With PBEsol, we obtain for tetragonal ZnSnSb2 (I-42d, No. 122) (-0.8% [001] uniaxial strain) a volume per atom of 31.0 Å^3/atom. With MACE-MPA-0 (machine-learned potential), we obtain for tetragonal LaBiFe2O6 (P4/mmm, No. 123) a volume per atom of 12.3 Å^3/atom. Calculations on monoclinic CoCu3Al5 (P2/m, No. 10) (pressure: 6 GPa) with r2SCAN (remark: doubtful) yield a volume per atom of 14.7 Å^3/atom. Calculations on tetragonal SnCuO2 (P4/nmm, No. 129) with LDA yield a volume per atom of 15.3 Å^3/atom.